Calculated properties

triclinic Na2H4NiSe2O10 in P-1, +1% equibiaxial strain in (100) / MACE-MPA-0 (machine-learned potential) / E(ε) − E(0): 0.560 meV atom⁻¹ / avg. in-plane stress (+ = tension): 0.779 GPa
hexagonal CuO in P63/mmc, +3% biaxial strain parallel to (0001), zero out-of-plane strain / PBE+D3(BJ) / E(ε) − E(0): 30.58 meV atom⁻¹ / avg. in-plane stress (+ = tension): 11.79 GPa
Fe2Co3Ni2 in I4mm, +3.6% uniaxial strain along [110] / MEAM (force field) / E(ε) − E(0): 6.090 meV atom⁻¹ / stress along the uniaxial loading direction (positive for tension): 4.958 GPa
orthorhombic ordered TiGa0.5Al0.5 in Pmmm, -1% equibiaxial strain in (001) / PET-OMAD-S (machine-learned potential) / E(ε) − E(0): 1.862 meV atom⁻¹ / avg. in-plane stress (+ = tension): -1.934 GPa
Ba2ZrSnO6 in P4/mmm, -2% uniaxial strain along [001] / PET-OMat-S (machine-learned potential) / E(ε) − E(0): 4.697 meV atom⁻¹ / stress along the uniaxial loading direction (positive for tension): -5.149 GPa
α-cristobalite SiO2 in P41212, +2.4% biaxial strain in the (001) plane / BKS (force field) / E(ε) − E(0): 3.451 meV atom⁻¹ / avg. in-plane stress (+ = tension): 1.629 GPa
orthorhombic Ti2WAl5 in Pmm2, -2% equibiaxial strain in (001) / PET-OMat-S (machine-learned potential) / E(ε) − E(0): 7.549 meV atom⁻¹ / avg. in-plane stress (+ = tension): -4.098 GPa
tetragonal ordered AlAs0.5P0.5 in P-4m2, -0.5% [110] uniaxial strain / PBE+D3(BJ) (remark: doubtful: it includes the strain energy of another functional's geometry) / E(ε) − E(0): -0.433 meV atom⁻¹